Relaxed structures from a DFT study of the aqueous cleavage of the Si-N bond of Si(OSiH3)(NH2)2-NHSiH3 (a cluster model of silicon oxynitride) by H2F3⁻; 3 further explicit waters

They can include metastable forms and fragments. Learned potentials proposed many of the starting structures.

The reactants' complex (3 F, 19 H, 3 N, 4 O and 3 Si atoms, charge -1, singlet), relaxed in B3LYP-D4 in a continuum of water:
32
pbc="F F F"
N -1.048 -0.79 0.584
Si -0.15 0.638 0.364
N 0.998 0.238 -0.979
O 0.828 1.074 1.585
Si 1.371 0.834 3.124
N -1.089 1.98 -0.055
Si -1.103 3.542 0.705
F 2.23 -2.003 -0.492
F -0.597 0.134 -3.251
F -2.249 1.681 -2.778
O -1.598 -2.034 -2.001
O 0.778 -3.559 -2.086
O 0.928 -2.888 1.57
H -0.541 -1.597 0.972
H -1.954 -0.695 1.043
H 1.71 0.968 -1.1
H 1.523 -0.685 -0.806
H 2.681 0.144 3.073
H 1.522 2.158 3.769
H 0.397 0.009 3.877
H -1.641 1.91 -0.919
H 0.149 4.307 0.468
H -2.241 4.304 0.138
H -1.273 3.407 2.173
H 0.492 0.156 -1.89
H -1.499 0.983 -3.019
H -1.496 -1.658 -1.096
H -1.287 -1.296 -2.574
H -0.082 -3.083 -2.082
H 1.355 -3.002 -1.507
H 1.394 -2.62 2.374
H 1.493 -2.558 0.816

The products' complex (3 F, 19 H, 3 N, 4 O and 3 Si atoms, charge -1, singlet), relaxed in B3LYP-D4 in a continuum of water:
32
pbc="F F F"
N 0.407 1.238 -0.708
Si -1.457 0.966 -0.279
N -1.33 2.407 1.045
O -0.976 -0.169 0.951
Si -1.861 -1.249 1.801
N 1.932 -1.376 -0.499
Si 3.196 -1.465 -1.672
F -3.111 0.862 0.161
F 1.362 2.914 1.302
F -1.828 2.191 -1.426
O -0.666 -2.798 -1.336
O 1.306 0.597 2.505
O -1.577 -0.281 -1.487
H 0.505 1.59 -1.662
H 0.895 1.905 -0.079
H -1.723 2.109 1.941
H -0.435 -3.066 -2.238
H -2.685 -0.586 2.848
H -0.911 -2.164 2.485
H -2.764 -2.063 0.95
H 0.558 0.231 1.992
H 3.957 -2.748 -1.709
H 2.586 -1.27 -3.011
H 4.169 -0.379 -1.397
H -1.866 3.225 0.745
H 2.19 -1.378 0.488
H -0.353 2.722 1.231
H -1.017 -1.872 -1.426
H 1.408 1.507 2.112
H 1.109 -1.971 -0.647
H 0.932 0.344 -0.658
H -1.951 0.027 -2.322

An intermediate (3 F, 19 H, 3 N, 4 O and 3 Si atoms, charge -1, singlet), relaxed in B3LYP-D4 in a continuum of water:
32
pbc="F F F"
N -0.699 1.188 0.387
Si 0.422 -0.181 -0.531
N -0.074 -1.392 0.929
O 1.343 -1.517 -1.143
Si 2.393 -1.551 -2.389
N 0.803 0.974 -1.843
Si -0.156 1.379 -3.198
F 1.715 0.377 0.467
F -1.035 -0.673 -1.315
F -2.218 -0.228 2.305
O -0.742 0.488 4.284
O 1.708 1.145 3.141
O -3.48 -0.917 0.081
H -1.329 1.628 -0.288
H -1.293 0.838 1.16
H 1.616 1.566 -1.687
H -0.861 -1.077 1.526
H 3.488 -0.55 -2.266
H 1.75 -1.374 -3.717
H 3.028 -2.898 -2.386
H -2.716 -0.877 -0.523
H -0.443 0.23 -4.099
H -1.489 1.955 -2.842
H 0.563 2.409 -3.998
H 1.686 0.856 2.209
H -0.337 -2.301 0.542
H -1.348 0.186 3.546
H 0.834 0.883 3.514
H -0.112 1.935 0.765
H -0.656 -0.276 4.872
H -3.087 -0.666 0.954
H 0.726 -1.56 1.544

An intermediate (3 F, 19 H, 3 N, 4 O and 3 Si atoms, charge -1, singlet), relaxed in B3LYP-D4 in a continuum of water:
32
pbc="F F F"
N -0.732 0.82 0.726
Si -0.117 -0.807 0.12
N 1.091 0.194 -1.025
O -0.905 -1.323 -1.241
Si -2.266 -2.196 -1.561
N 1.189 -1.612 0.883
Si 1.089 -2.778 2.164
F 1.123 2.24 1.967
F -1.236 -1.585 1.169
F -0.688 2.257 -1.596
O 0.709 3.952 -0.063
O 3.198 1.311 0.761
O -2.871 1.334 -2.663
H -0.933 1.45 -0.084
H -1.578 0.735 1.295
H 0.189 3.377 -0.675
H 1.488 -0.406 -1.754
H -3.466 -1.546 -0.981
H -2.408 -2.259 -3.034
H -2.148 -3.574 -1.026
H 2.136 -1.404 0.569
H 0.506 -2.222 3.411
H 2.482 -3.204 2.455
H 0.307 -3.983 1.791
H 3.512 0.54 1.255
H 0.575 0.962 -1.495
H 0.886 3.369 0.714
H -3.408 1.038 -1.914
H -0.006 1.344 1.302
H 2.43 1.667 1.296
H -2.037 1.69 -2.25
H 1.886 0.619 -0.515

An intermediate (3 F, 19 H, 3 N, 4 O and 3 Si atoms, charge -1, singlet), relaxed in B3LYP-D4 in a continuum of water:
32
pbc="F F F"
N 1.81 -0.53 0.231
Si 0.269 -0.847 -0.559
N 0.865 0.282 -2.064
O -0.949 0.269 -0.339
Si -2.521 0.25 0.127
N -0.01 -2.2 -1.595
Si -0.564 -3.768 -1.125
F 1.089 2.927 -1.035
F -0.261 -1.767 0.827
F 0.031 2.265 2.606
O -0.168 -0.311 3.282
O -1.034 3.653 0.517
O 1.878 2 1.054
H 2.63 -0.499 -0.376
H 2.021 -1.152 1.012
H 0.158 0.306 -2.805
H 1.74 -0.015 -2.508
H -3.147 -1.06 -0.182
H -3.242 1.309 -0.62
H -2.655 0.513 1.58
H 0.17 -2.091 -2.591
H -1.922 -3.76 -0.522
H -0.621 -4.592 -2.361
H 0.345 -4.448 -0.166
H 0.988 1.266 -1.751
H -0.125 0.638 3.009
H -0.222 -0.815 2.451
H 1.565 2.462 0.15
H -0.329 3.429 -0.133
H -0.757 3.162 1.324
H 1.096 2.13 1.753
H 1.871 0.996 0.813

An intermediate (3 F, 19 H, 3 N, 4 O and 3 Si atoms, charge -1, singlet), relaxed in B3LYP-D4 in a continuum of water:
32
pbc="F F F"
N 1.726 0.47 0.312
Si 0.746 -0.767 -0.44
N -0.111 0.628 -1.546
O 1.259 -1.469 -1.874
Si 2.04 -2.87 -2.228
N -0.794 -1.212 0.208
Si -1.091 -2.451 1.37
F -1.698 0.622 3.118
F 1.512 -2.003 0.508
F -1.346 2.715 -0.09
O 0.671 4.113 -1.053
O -3.219 0.986 0.707
O -0.034 1.872 1.953
H 2.545 0.141 0.823
H 1.986 1.291 -0.234
H 0.568 1.092 -2.155
H -0.594 1.375 -1.011
H 1.301 -4.054 -1.724
H 3.418 -2.888 -1.674
H 2.127 -2.96 -3.707
H -1.597 -0.61 0.025
H -0.378 -2.276 2.663
H -2.55 -2.437 1.66
H -0.751 -3.807 0.865
H -0.806 0.209 -2.171
H 1.441 3.562 -0.848
H -0.099 3.604 -0.69
H -0.932 1.143 2.617
H -2.575 1.653 0.365
H -2.852 0.747 1.578
H -0.553 2.281 1.197
H 0.639 1.301 1.474

An intermediate (3 F, 19 H, 3 N, 4 O and 3 Si atoms, charge -1, singlet), relaxed in B3LYP-D4 in a continuum of water:
32
pbc="F F F"
N -0.455 -1.485 0.349
Si -1.207 0.123 -0.413
N -1.329 0.859 1.381
O -1.056 -0.549 -1.98
Si -2.097 -1.255 -3.015
N 0.59 0.815 -0.535
Si 0.869 2.273 -1.528
F -2.774 -0.496 -0.178
F -1.817 1.608 -0.982
F 1.955 -1.517 -0.948
O 0.492 -1.255 3.213
O 3.319 -0.63 1.125
O 1.346 0.954 2.129
H 0.443 -1.704 -0.139
H -1.089 -2.273 0.199
H 1.184 0.023 -0.88
H -0.388 1.007 1.823
H -2.582 -2.568 -2.509
H -3.284 -0.404 -3.296
H -1.384 -1.492 -4.297
H 1.657 1.705 2.653
H 0.281 2.103 -2.869
H 2.338 2.429 -1.652
H 0.315 3.446 -0.824
H 0.971 0.992 0.435
H -1.872 0.256 2.005
H 0.887 -0.381 2.88
H 1.241 -1.865 3.265
H -0.238 -1.465 1.36
H 2.848 -1 0.333
H 2.646 -0.019 1.532
H -1.81 1.762 1.362

An intermediate (3 F, 19 H, 3 N, 4 O and 3 Si atoms, charge -1, singlet), relaxed in B3LYP-D4 in a continuum of water:
32
pbc="F F F"
N 0.751 1.079 -0.214
Si 0.148 -0.593 0.039
N -1.317 -0.103 1.199
O -0.886 -0.522 -1.358
Si -1.79 -1.672 -2.095
N 1.631 -1.392 -1.061
Si 3.198 -1.722 -0.24
F 1.176 -0.726 1.431
F -2.677 2.32 0.88
F -0.303 -2.236 0.317
O -2.264 1.958 -1.668
O 0.989 1.369 3.346
O -0.229 3.039 1.461
H 0.628 1.423 -1.166
H 1.734 1.204 0.028
H -1.787 0.802 0.985
H -2.046 -0.82 1.176
H -2.876 -2.186 -1.22
H -2.415 -1.051 -3.291
H -0.961 -2.821 -2.547
H 1.78 -0.767 -1.862
H 3.716 -0.455 0.305
H 4.132 -2.237 -1.27
H 2.979 -2.754 0.789
H -1.016 -0.039 2.175
H 0.149 2.364 0.816
H -2.455 2.144 -0.707
H -1.732 1.138 -1.634
H 0.509 2.012 2.771
H 1.162 0.618 2.748
H 1.276 -2.264 -1.472
H -1.204 2.889 1.34
